formula, space group, case, method, result
Pt3Cd, P4/mmm, -, DFT (r2SCAN), "density of states within about 0.2 eV of the Fermi level 1.074 states/eV per atom; mean Fermi velocity 3.692 10⁵ m/s; Drude plasma energy (mean over directions) 6.221 eV; Drude plasma energy (in the basal plane) 7.075 eV; Drude plasma energy (along c) 3.997 eV; resistivity times mean free path, ρλ (mean over directions) 7.616 10⁻¹⁶ Ω m²"
orthorhombic SnMo2P, Pmn21, keeping the Mo2AsP lattice, DFT-LDA, density of states within about 0.2 eV of the Fermi level 0.563 states/eV per atom